- tetragonal barium tetrafluorostannate, nanosheet, 2 layers: rev-vdW-DF2 ionization energy 5.8 eV
- Ta₂VN₃ [#174]: PET-MAD-S 1.6 (machine-learned potential) formation energy -1.2 eV/atom
- Fe₃Ni [#225], (110) facet, 6.0 Å film: DFT (PBEsol) surface energy 2.5 J/m2
- ordered Hf₀.₅Zr₀.₅O₂ [#11], (010) facet, 5.4 Å film: DFT (PBE) ionization energy 5.8 eV
- Pt₃S₂Se₄ [#8], (010) facet, 3.7 Å film: DFT-LDA calculated smallest direct gap 0.402 eV
- ordered In₀.₈Ga₀.₂Sb₀.₂As₀.₈ [#44]: PET-OMat-S (machine-learned potential) longitudinal speed of sound in a polycrystal 3.918 km/s, transverse speed of sound in a polycrystal 2.204 km/s, elastic Debye temperature 235.8 K
- ordered In₀.₂₅Ga₀.₇₅Se [#8]: r2SCAN+D3(BJ) lattice constant a 16.46 Å, lattice constant b 3.815 Å, lattice constant c 6.622 Å, density 5.159 g/cm³, mean distance to the nearest neighbour 2.473 Å, β of the conventional cell 97.93 °
- TiNbCN [P3m1], (11-20) surface, 8.9 Å film: DFT (PBEsol) mean distance to the nearest neighbour 2.072 Å, distance between the film's outermost nuclei 7.258 Å, shortest distance between two atoms 1.926 Å